DFT results

orthorhombic VNb2TaN4 in Pmm2, orthorhombic (P = 9 GPa) was studied in DFT-PBEsol, where its lowest optical phonon at the zone centre (negative if imaginary) equals 191.0 cm⁻¹.
orthorhombic ordered WSTe0.5Se0.5 in Imm2, orthorhombic was studied in PET-MAD-S 1.6 (machine-learned potential), where its lowest optical phonon at the zone centre (negative if imaginary) equals 82.37 cm⁻¹.
orthorhombic GaTi3N in Cmcm, orthorhombic was studied in DFT-r2SCAN, where its lowest optical phonon at the zone centre (negative if imaginary) equals 140.4 cm⁻¹.
Within MACE-MPA-0 (machine-learned potential), orthorhombic ordered Hf3.5Zr0.5CN in Pmm2, orthorhombic is found to have a lowest optical phonon at the zone centre (negative if imaginary) of 26.44 cm⁻¹.
tetragonal ordered Ir3In0.5Al0.5 in P4/mmm, tetragonal was studied in DFT-r2SCAN, where its lowest optical phonon at the zone centre (negative if imaginary) equals 67.49 cm⁻¹.
orthorhombic POCl3 in Pmn21, orthorhombic was studied in rev-vdW-DF2, where its lowest optical phonon at the zone centre (negative if imaginary) equals 13.87 cm⁻¹.
Within MACE-MPA-0 (machine-learned potential), ZrAlMoN3 in I4mm is found to have a lowest optical phonon at the zone centre (negative if imaginary) of -29.50 cm⁻¹.
trigonal Mo2TaSi3C6 in P3m1, trigonal was studied in PET-OMat-S (machine-learned potential), where its lowest optical phonon at the zone centre (negative if imaginary) equals 54.72 cm⁻¹.
Within PET-OMat-S (machine-learned potential), orthorhombic FeNb3Y2Ge4 in C222, orthorhombic is found to have a lowest optical phonon at the zone centre (negative if imaginary) of 90.50 cm⁻¹.
Within PET-OMat-S (machine-learned potential), CuInSnSe4 in Imma is found to have a lowest optical phonon at the zone centre (negative if imaginary) of 37.44 cm⁻¹.
Within PET-OMat-S (machine-learned potential), trigonal Nb3Ti3C4 in P3m1, trigonal is found to have a lowest optical phonon at the zone centre (negative if imaginary) of -50.43 cm⁻¹.
Within DFT-PBEsol, tetragonal Bi2HgSn2 in I4/mmm, tetragonal is found to have a lowest optical phonon at the zone centre (negative if imaginary) of 17.17 cm⁻¹.
Within DFT-PBEsol, YAgPb in P63/mmc is found to have a lowest optical phonon at the zone centre (negative if imaginary) of -86.85 cm⁻¹.
Within DFT-HSE06, monoclinic Sn4Ag2In in C2/m, monoclinic is found to have a lowest optical phonon at the zone centre (negative if imaginary) of 13.26 cm⁻¹.
cubic MgCoRuZr in F-43m, cubic was studied in MACE-MPA-0 (machine-learned potential), where its lowest optical phonon at the zone centre (negative if imaginary) equals 172.9 cm⁻¹.
Within PET-OMAD-S (machine-learned potential), cubic InCuAu2 in Fm-3m, cubic is found to have a lowest optical phonon at the zone centre (negative if imaginary) of 77.48 cm⁻¹.
orthorhombic GaAuSr2 in Amm2, orthorhombic was studied in DFT-HSE06, where its lowest optical phonon at the zone centre (negative if imaginary) equals 64.42 cm⁻¹.
orthorhombic UBC (uranium borocarbide) in Cmcm, orthorhombic (+2.4% (001) biaxial strain, out-of-plane dimension fixed) was studied in DFT-PBEsol, where its lowest optical phonon at the zone centre (negative if imaginary) equals 122.3 cm⁻¹.
Within PET-OMAD-S (machine-learned potential), tetragonal Mo3V4 in I4/mmm, tetragonal is found to have a lowest optical phonon at the zone centre (negative if imaginary) of 64.29 cm⁻¹.
tetragonal Pt5Co3 in P4/mmm, tetragonal was studied in DFT-PBEsol, where its lowest optical phonon at the zone centre (negative if imaginary) equals 54.28 cm⁻¹.
triclinic C12H36Cl12O6S6Tc3 in P-1, triclinic was studied in rVV10, where its lowest optical phonon at the zone centre (negative if imaginary) equals 26.70 cm⁻¹.
Within DFT-HSE06, W2GaC in R-3m is found to have a lowest optical phonon at the zone centre (negative if imaginary) of 60.71 cm⁻¹.
Within PET-MAD-S 1.6 (machine-learned potential), monoclinic GaAuAg2F6 in C2/m, monoclinic is found to have a lowest optical phonon at the zone centre (negative if imaginary) of 46.91 cm⁻¹.
triclinic C16H10ZnN4O2 in P-1, triclinic was studied in rVV10, where its lowest optical phonon at the zone centre (negative if imaginary) equals -101.1 cm⁻¹.
Within DFT-HSE06, rhombohedral CuCo3VTa in R3m, rhombohedral is found to have a lowest optical phonon at the zone centre (negative if imaginary) of -73.55 cm⁻¹.
cubic Pd7Ta in Fm-3m, cubic was studied in PET-MAD-S 1.6 (machine-learned potential), where its lowest optical phonon at the zone centre (negative if imaginary) equals 25.91 cm⁻¹.
trigonal SnCdCl6 in P312, trigonal was studied in PBEsol+D3, where its lowest optical phonon at the zone centre (negative if imaginary) equals 35.61 cm⁻¹.
CrMn2AlB4 in Pmmm was studied in MACE-MPA-0 (machine-learned potential), where its lowest optical phonon at the zone centre (negative if imaginary) equals 143.7 cm⁻¹.
Within MACE-MPA-0 (machine-learned potential), IrCu4Ag in P3m1 is found to have a lowest optical phonon at the zone centre (negative if imaginary) of 41.52 cm⁻¹.
orthorhombic PdIrSr in Imma, orthorhombic was studied in SevenNet-0 (machine-learned potential), where its lowest optical phonon at the zone centre (negative if imaginary) equals 58.86 cm⁻¹.
Within DFT-PBEsol, tetragonal AgRu3Ti8 in P4/mmm, tetragonal is found to have a lowest optical phonon at the zone centre (negative if imaginary) of 56.17 cm⁻¹.
Within rVV10, C40H60N2O6 in P-1 is found to have a lowest optical phonon at the zone centre (negative if imaginary) of 42.81 cm⁻¹.